DFT results

| Formula | Space group | System | Theory | Result |
|---|---|---|---|---|
| BaCa3O4 | Cmmm | at 4.5 GPa | HSE12s | calculated energy gap 4.5 eV |
| SrCu3 intermetallic | No. 166 | - | PET-OMat-S (machine-learned potential) | bulk elastic modulus 53 GPa |